DFT results

Within DFT-PBEsol, the (11-20) surface of NiCuAl (space group P3m1) (6.6 Å film) is found to have a mean distance to the nearest neighbour of 2.391 Å, a distance between the film's outermost nuclei of 5.718 Å and a shortest distance between two atoms of 2.311 Å.
the LaScTe (100) surface (space group P4/nmm, no. 129) (film thickness 8.9 Å) was studied in DFT (r2SCAN), where its theoretical band gap equals 0.00 eV.
Ca2Mn3O8 (space group C2/m, no. 12) was studied in hybrid DFT (HSE06) (remark: not the ground state), where its net moment equals 0.69 μB/atom.
The (111) surface of Ru (space group Fm-3m) (8.8 Å film) was studied in EAM (force field), where its surface energy equals 2.67 J/m2.
Within DFT-PBEsol, a neutral Ge-on-I antisite (site 2 of 2) in TlGeI3 (space group Cmcm) (30-atom cell) is found to have a net spin moment of the cell of 1 μB and a largest spin moment on one atom of 0.412 μB.
Within PET-MAD-S 1.6 (machine-learned potential), a P-for-S substitution (P_S) (next to 3 Mo) in TiMoS4 (space group P-6m2, no. 187) (1 in every 16 substituted) (remark: doubtful: it includes the strain energy of another functional's geometry) is found to have a substitution energy of 1.49 eV.
Within WC, the Ca2Au2Pb (100) surface (space group P4/mbm, no. 127) (film thickness 11.9 Å) (remark: doubtful: it includes the strain energy of another functional's geometry) is found to have a surface energy of 0.88 J/m2.
Within DFT-PBE, Hf substituting for Ti in Ti2PbC (space group P63/mmc) (1 in 16) is found to have a density of states within about 0.4 eV of the Fermi level of 0.531 states/eV per atom.
Mo4S7Te (space group Pm, no. 6) was studied in PBE+D3(BJ), where its lattice constant a equals 5.504 Å, its lattice constant b equals 3.189 Å, its lattice constant c equals 12.40 Å and its β of the conventional cell equals 90.06 °.
An In-for-Sn substitution (In_Sn) (site 2 of 2) in Sn2Si3Ge5 (space group Cm, no. 8) (1 in every 6 substituted) was studied in DFT (LDA), where its density of states within about 0.4 eV of the Fermi level equals 0.098 states/eV per atom.
Within DFT (r2SCAN), MoSeTe (space group P63mc) is found to have a mean electron mass of 0.49 m_e.
Within vdW-DF-cx, PtPdTe2Se2 (space group Pm, no. 6) (remark: doubtful: it includes the strain energy of another functional's geometry) is found to have an energy of formation of -0.35 eV/atom.